First-principles data

TaNbSn (space group I4mm), (100) surface, 8.8 Å film by DFT-HSE06 => D(E) averaged from about 0.2 eV below to about 0.2 eV above EF 0.509 states/eV per atom
SrPdNiZn (space group R3m), (11-20) surface, 4.3 Å film by DFT-PBEsol => D(E) averaged from about 0.2 eV below to about 0.2 eV above EF 0.626 states/eV per atom
La2Sb (space group Pnma, No. 62), (0 0 1) face, 21.0 Å film by DFT-HSE06 => D(E) averaged from about 0.2 eV below to about 0.2 eV above EF 0.884 states/eV per atom
Mn2Rh6B (space group Fm-3m), (111) surface, 4.5 Å film by DFT-PBEsol => D(E) averaged from about 0.2 eV below to about 0.2 eV above EF 1.464 states/eV per atom, spin polarization P close to the Fermi level 28.02 %, max. atomic spin moment ms 3.826 Bohr magnetons
Ti2V3Si4 (space group P21/c), (010) surface, 6.4 Å film by DFT-r2SCAN => D(E) averaged from about 0.2 eV below to about 0.2 eV above EF 0.806 states/eV per atom
cubic Zr2C (space group Fd-3m, No. 227), (0 0 1) face, 7.0 Å film by DFT (LDA) => D(E) averaged from about 0.2 eV below to about 0.2 eV above EF 0.782 states/eV per atom
ThSb (space group Pm-3m, No. 221), (1 1 0) face, 8.1 Å film by DFT-PBEsol => D(E) averaged from about 0.2 eV below to about 0.2 eV above EF 0.991 states/eV per atom
Pt7Ag6 (space group R-3m), (10-11) surface, 9.0 Å film by DFT-PBEsol => D(E) averaged from about 0.2 eV below to about 0.2 eV above EF 0.580 states/eV per atom
BaCaZn (space group P4/nmm), (110) surface, 10.9 Å film by HSE12s => D(E) averaged from about 0.2 eV below to about 0.2 eV above EF 0.922 states/eV per atom
Pt8Ir (space group I4/mmm, No. 139), (1 1 0) face, 5.9 Å film by HISS => D(E) averaged from about 0.2 eV below to about 0.2 eV above EF 0.713 states/eV per atom
Ni2Se3 (space group R-3c) by DFT-PBEsol => D(E) averaged from about 0.2 eV below to about 0.2 eV above EF 0.558 states/eV per atom
Mg3PdAl3Ge2 (space group P-62m), (10-10) surface, 5.8 Å film by MS-PBEl => D(E) averaged from about 0.2 eV below to about 0.2 eV above EF 0.347 states/eV per atom
InMgCa (space group P-62m, No. 189), (10-10) face, 6.9 Å film by DFT-HSE06 (remark: doubtful) => D(E) averaged from about 0.2 eV below to about 0.2 eV above EF 0.608 states/eV per atom
CuNiLa2Ge2 (space group P-6m2, No. 187) by MS1 => D(E) averaged from about 0.2 eV below to about 0.2 eV above EF 0.516 states/eV per atom
TcCl3 (space group C2/m) by DFT (LDA) => D(E) averaged from about 0.2 eV below to about 0.2 eV above EF 1.047 states/eV per atom
Zn3Au2Rh (space group P4/mmm, No. 123), (1 1 0) face, 4.3 Å film by DFT (LDA) (remark: doubtful) => D(E) averaged from about 0.2 eV below to about 0.2 eV above EF 0.554 states/eV per atom